Calculated properties

## additional B atom in a-Al<sub>60</sub>Ti<sub>40</sub>, in one cell, at the most stable site, with nearby atoms Al 2.19, Al 2.22, Al 2.25, Al 2.32, Ti 2.35, Ti 2.41, Ti 2.44, Ti 2.64 Å away
DFT (r2SCAN) results
remark: a learned potential made the glass
B vib. freq. (lowest of 3, fixed host): 389 cm-1
ν<sub>2</sub> of B (fixed host, ν<sub>1</sub> ≤ ν<sub>2</sub> ≤ ν<sub>3</sub>): 426 cm-1
frequency of the highest of three localized B vibrations with the host held fixed: 561 cm-1